Computed values

Tl2FeIF4 (P21/c) was studied in r2SCAN, where its conduction-band density of states effective mass equals 25.65 m0, its effective electron mass m_n* in the direction of lowest mass equals 34.75 m0, its CB to CB+1 separation ΔE at the CBM k-point equals 0.21 eV, its m*_DOS,h equals 3.04 m0, its smallest principal effective mass of holes equals 0.40 m0 and its highest hole effective mass in any crystal direction equals 38.9 m0.
Within r²SCAN+rVV10, Rb2ZrBr6 (Fm-3m) is found to have a static dielectric constant κ of 7.8.
rhodium vanadate (I4_1md) was studied in r²SCAN+rVV10 (remark: without LO-TO splitting), where its ω_max(Γ) equals 820 1/cm.
Ca2HgN (P6_3/mmc) was studied in r²SCAN+rVV10, where its volume per atom equals 21.2 Å3/atom.